DFT results

DFT-PBEsol predicts that BaAu6Ge (R-3m, No. 166) (remark: without LO-TO splitting) has a maximum zone-center phonon frequency (no LO-TO splitting) of 228 cm⁻¹.
DFT-PBEsol gives TaCu2 (P6/mmm, No. 191) (remark: without LO-TO splitting) a maximum zone-center phonon frequency (no LO-TO splitting) of 261 cm⁻¹.
MACE-MPA-0 (machine-learned potential) predicts that NbW2Ge2Si4 (I4mm, No. 107) (remark: without LO-TO splitting) has a maximum zone-center phonon frequency (no LO-TO splitting) of 403 cm⁻¹.
MACE-MPA-0 (machine-learned potential) predicts that Ca5Ag4Zn (P4/mmm) (remark: without LO-TO splitting) has a maximum zone-center phonon frequency (no LO-TO splitting) of 157 cm⁻¹.
PET-OMat-S (machine-learned potential) predicts that K2RuBr6 (C2/m, No. 12) (remark: without LO-TO splitting) has a maximum zone-center phonon frequency (no LO-TO splitting) of 225 cm⁻¹.
SevenNet-l3i5 (machine-learned potential) gives V3PO7 (R3m, No. 160) (remark: without LO-TO splitting) a maximum zone-center phonon frequency (no LO-TO splitting) of 986 cm⁻¹.
PET-OMat-S (machine-learned potential) predicts that MgZn2WN4 (I-42m, No. 121) (remark: without LO-TO splitting) has a maximum zone-center phonon frequency (no LO-TO splitting) of 865 cm⁻¹.
PET-OMat-S (machine-learned potential) predicts that Ca2Mg3Ir (P63/mmc) (remark: without LO-TO splitting) has a maximum zone-center phonon frequency (no LO-TO splitting) of 344 cm⁻¹.
PET-OMat-S (machine-learned potential) gives Ti6Ni2N (C2/m, No. 12) (remark: without LO-TO splitting) a maximum zone-center phonon frequency (no LO-TO splitting) of 581 cm⁻¹.
MACE-MPA-0 (machine-learned potential) predicts that Co4Pt5Ni (P4/mmm, No. 123) (remark: without LO-TO splitting) has a maximum zone-center phonon frequency (no LO-TO splitting) of 224 cm⁻¹.
DFT (LDA) predicts that Sn3S2Se4 (C2/m, No. 12) (remark: without LO-TO splitting) has a maximum zone-center phonon frequency (no LO-TO splitting) of 298 cm⁻¹.
SevenNet-l3i5+D3(BJ) (machine-learned potential) predicts that K2Sn3Te5 (C2/m, No. 12) (remark: without LO-TO splitting) has a maximum zone-center phonon frequency (no LO-TO splitting) of 138 cm⁻¹.
DFT-PBEsol gives Rb2TeO2F4 (I4/m, No. 87) (remark: without LO-TO splitting) a maximum zone-center phonon frequency (no LO-TO splitting) of 804 cm⁻¹.
PET-OMat-S (machine-learned potential) gives BaMoF6 (R-3m, No. 166) (remark: without LO-TO splitting) a maximum zone-center phonon frequency (no LO-TO splitting) of 563 cm⁻¹.
DFT-PBEsol gives YZr5N6 (C2/m, No. 12) (remark: without LO-TO splitting) a maximum zone-center phonon frequency (no LO-TO splitting) of 538 cm⁻¹.
SevenNet-0 (machine-learned potential) gives Mg4ScRh5 (P4/mmm) (remark: without LO-TO splitting) a maximum zone-center phonon frequency (no LO-TO splitting) of 321 cm⁻¹.